DFT results

At the ωB97X-D3(BJ) level, the oxidative addition CoCl2(g) + H2O(g) → CoH(OH)Cl2(g) shows a Hirshfeld charge on the Co in the first reactant of 0.44 e, a O-H distance (reacting bond in the second reactant) of 0.96 Å, a O-H Mayer bond order (reacting bond in the second reactant) of 1.00 and a Hirshfeld charge on the O in the second reactant of -0.33 e.